When Hg₃SSeTe (Imm2, no. 44) is calculated with LDA, the atomic volume is 28.8 Å³ per atom. When RbNaZn₂As₂ (P3̄m1, no. 164) is calculated with PBEsol (remark: without LO-TO splitting), the highest Γ-point phonon frequency is 247 1/cm. When CsKH₂I₄ (I422, no. 97) (at 0.5 gigapascals) is calculated with HSE06, the computed minimum vertical band gap is 4.764 eV. When AgCuHgGeSe₄ (I4̄, no. 82) is calculated with LDA, the computed E_gap is 0.00 eV. When SnCdSeTe (P6₃mc, no. 186) is calculated with evGW0@r²SCAN, the computed E_gap is 0.97 eV. We ran PBEsol on barium oxide (BaO) (F4̄3m, no. 216) and found that its atomic volume is 25.1 Å³ per atom. When TaSn₂ (I4/mcm, no. 140) is calculated with HSE06, the computed E_gap is 0.00 eV. When Mo₆AlGe (Pm3̄, no. 200) is calculated with HSE06 (remark: doubtful: it includes the strain energy of another functional's geometry), the E_form is -0.22 eV atom⁻¹. When ordered Rb₀.₇₅Na₀.₂₅I₂ (Cm, no. 8) is calculated with rev-vdW-DF2 (remark: doubtful: it includes the strain energy of another functional's geometry), the E_form is -1.24 eV atom⁻¹. When Ir₄S₃OCl₄ (P3m1, no. 156) is calculated with HSE06+D3, the computed E_gap is 2.57 eV. We ran PBE0-1/3+SOC on YVS4 (I41/a) and found that its atomic volume is 21.4 Å³ per atom. When BaCaZnCd (F4̄3m, no. 216) is calculated with r2SCAN, the ρ_calc is 4.698 g/cm^3, the mean nearest-neighbour distance is 3.442 Å, the lattice parameter along the a axis is 7.949 Å and the mean Cd-site bond distance (CN = 8) is 3.442 Å.